We ran MACE-MPA-0 (machine-learned potential) on Pb on the Ti site (PbTi) in TiSi2TaC4 (P3m1, No. 156) (1 of 4 replaced) and found that its substitution energy is 4.28 eV. When P on the Te site (PTe) (6-fold site) in a sheet of Bi2Te3 (1 of 21 replaced) is calculated with PBE, the substitution energy is 1.68 eV.